vdW-DF3-opt2 run on Mg2PtSn (P4/mmm) (remark: doubtful) finished: avg. Fermi velocity vF = 8.076 10⁵ m/s
HISS run on InGa2BSb4 (R3m) finished: cell volume per atom = 27 A^3/atom
DFT (PBEsol) run on Cs2NaLiSe2 (P-4m2) finished: conduction-band effective mass = 0.25 m₀
MACE-MPA-0 (machine-learned potential) run on HfSn3Zr4N2 (Fmmm) finished: cell volume per atom = 20 A^3/atom
WC run on Lu2PtO2 (I4/mmm) (remark: doubtful) finished: density of states within about 0.2 eV of the Fermi energy = 0.025 states/eV per atom
HSE06 hybrid DFT run on InB3As4 (R3m), at 10 GPa finished: cell volume per atom = 15 A^3/atom
PET-OMat-S (machine-learned potential) run on GaAl4P2As3 (I-4m2), uniaxially strained by +0.75% along [110] finished: energy difference ΔE with respect to the unstrained lattice = 0.348 meV per atom, stress along the uniaxial loading direction (positive for tension) = 0.629 GPa
HSE06 hybrid DFT run on Ta2Mo3Ni (R-3m), at the lattice parameters of Ta2V3Ni finished: calculated bandgap energy = 0.0 eV
HSE06 hybrid DFT run on Ba2SrMn2O8 (R-3m), -1.5% (0001) biaxial strain finished: maximum local spin moment = 1.618 Bohr magnetons, energy difference ΔE with respect to the unstrained lattice = 2.857 meV per atom, mean in-plane stress σ∥ (positive = tensile) = -2.057 GPa
HSE06 hybrid DFT run on ZrTi3N2 (Amm2) finished: formation energy per atom = -1.4 eV atom⁻¹
r2SCAN meta-GGA run on SrRuCoAs2 (I-4m2) finished: cell volume per atom = 19 A^3/atom
DFT (PBEsol) run on LaEu3Po4 (Pm-3m) finished: bulk modulus B = 41 GPa
DFT (PBEsol) run on ZrScSb (P4/nmm) finished: density of states within about 0.4 eV of the Fermi energy = 0.859 states/eV per atom, maximum phonon frequency at Γ (simulation cell) = 280.7 cm⁻¹, mixing energy relative to Sc2Sb and Zr2Sb in the P4/nmm structure = 56.10 meV per atom
r2SCAN meta-GGA run on BaCuGe3 (I4mm) finished: formation energy per atom = -0.4 eV atom⁻¹
HSE06 hybrid DFT run on LaSi2NbO8 (I-4m2), at the lattice parameters of YSi2NbO8 finished: calculated bandgap energy = 3.9 eV
HSE06 hybrid DFT run on SrAgZn (P4/nmm), at the lattice parameters of SrPtZn finished: calculated bandgap energy = 0.0 eV
HSE06 hybrid DFT run on Hg2Ga2O5 (R3m) finished: formation energy per atom = -1.0 eV atom⁻¹
DFT (PBEsol) run on Ca3Ag2Ga (Cmmm) finished: density of states within about 0.2 eV of the Fermi energy = 0.560 states/eV per atom, modulus of rigidity (Hill average) = 23.06 GPa, E_Hill = 58.74 GPa, ħω_p (directional average) = 4.498 eV, (ρλ)_avg over directions = 16.07 10⁻¹⁶ Ω m², Poisson's ratio from the Hill-averaged bulk and shear moduli = 0.273
SOGGA11 run on Fr2ScInI6 (Fm-3m) finished: orientationally averaged electronic relative permittivity εr,∞ = 3.028, long-wavelength index of refraction (isotropic average) = 1.740, Δn (ne − no) = 0.000
DFT (PBEsol) run on Cu7Ge (Fm-3m) finished: cell volume per atom = 12 A^3/atom
HISS run on MnHfBr6 (R-3) finished: calculated bandgap energy = 4.2 eV
rVV10 run on Sb4Se3 (R-3m) finished: formation energy per atom = -0.2 eV atom⁻¹
DFT (PBEsol) run on In2Ga3AsP4 (Imm2) finished: cell volume per atom = 23 A^3/atom
r²SCAN+SOC run on In2Sb (P63/mmc) (remark: doubtful) finished: density of states within about 0.2 eV of the Fermi energy = 0.333 states/eV per atom
HSE06+D3 run on AsSeCl (P3m1) finished: cell volume per atom = 24 A^3/atom
r2SCAN meta-GGA run on Y2ZrN3 (P-3m1), at 12 GPa (remark: without LO-TO splitting) finished: highest optical phonon frequency at Γ = 546 cm⁻¹
r²SCAN+D3(BJ) run on ZrTiS4 (P-3m1) finished: unit cell dimension a = 3.548 angstrom, cell length c = 11.50 angstrom, ρ = 3.542 g/cm3, mean nearest-neighbour (NN) spacing = 2.494 angstrom, smallest first-neighbour distance of titanium = 2.451 angstrom, longest Ti bond length in the first coordination shell = 2.451 angstrom
SOGGA run on TaPtAl (I4mm) finished: density of states within about 0.2 eV of the Fermi energy = 0.310 states/eV per atom, avg. Fermi velocity vF = 4.222 10⁵ m/s, ħω_p (directional average) = 3.546 eV, basal-plane Drude plasma energy ħω_p = 3.572 eV, Drude plasma energy ħω_p along the c axis = 3.492 eV, (ρλ)_avg over directions = 20.67 10⁻¹⁶ Ω m²
r²SCAN+D3(BJ) run on In2Sb2S3Se3 (R3m), -2% (0001) biaxial strain finished: cell volume per atom = 24 A^3/atom
DFT (PBEsol) run on ZnCd3As4P4 (P1) finished: hole eff. mass (directional harmonic avg.) = 0.196 m₀, modulus of rigidity (Hill average) = 26.11 GPa, E_Hill = 66.82 GPa, maximum phonon frequency at Γ (simulation cell) = 368.4 cm⁻¹, mixing energy relative to CdAsP and ZnAsP in the I212121 structure = 5.194 meV per atom, Poisson's ratio from the Hill-averaged bulk and shear moduli = 0.280
optB88-vdW run on Ga4Sb3P (P-43m) finished: cell volume per atom = 28 A^3/atom
WC run on TaWMo2P4 (Amm2) (remark: doubtful: it includes the strain energy of another functional's geometry) finished: formation energy per atom = -0.7 eV atom⁻¹